{"formula": "InAu2Al", "sg": "P4/mmm", "xc": "GGA-PBEsol", "density of states within about 0.2 eV of the Fermi level [states/eV per atom]": 0.355, "mean Fermi velocity [10⁵ m/s]": 10.87, "Drude plasma energy (mean over directions) [eV]": 8.982, "Drude plasma energy (in the basal plane) [eV]": 8.630, "Drude plasma energy (along c) [eV]": 9.647, "resistivity times mean free path, ρλ (mean over directions) [10⁻¹⁶ Ω m²]": 7.771}
{"formula": "Sc3As2S", "sg": "Immm", "case": "-2% biaxial strain in the (100) plane", "xc": "vdW-DF-cx", "remark": "doubtful: the average over energy may be far from the value at the Fermi level itself, and can even change the other way", "density of states within about 0.2 eV of the Fermi level [states/eV per atom]": 0.302}
{"formula": "ZB InP", "case": "[001]–[110] shear strain: +5.4%", "xc": "LDA", "lowest optical phonon at the zone centre (negative if imaginary) [cm⁻¹]": 298.4}
{"formula": "Nb2VMoC4", "sg": "R3m", "xc": "SevenNet-l3i5 (machine-learned potential)", "remark": "without LO-TO splitting", "highest zone-center phonon [cm⁻¹]": 669}
{"formula": "PdNb₈", "sg": "No. 139", "xc": "r²SCAN", "volume [Å³ per atom]": 17.7}
{"formula": "GaCuPdHf", "sg": "No. 216", "xc": "MACE-MPA-0 (machine-learned potential)", "volume [Å³ per atom]": 15.8}
{"formula": "B4P2AsSb", "sg": "Pmm2", "case": "at 20 GPa", "xc": "r²SCAN", "volume [Å³ per atom]": 12.2}
{"formula": "Ca₂RbCsAs₂", "sg": "No. 99", "case": "using the CsRbCa₂P₂ cell parameters", "xc": "TASK", "theoretical band gap [eV]": 3.16}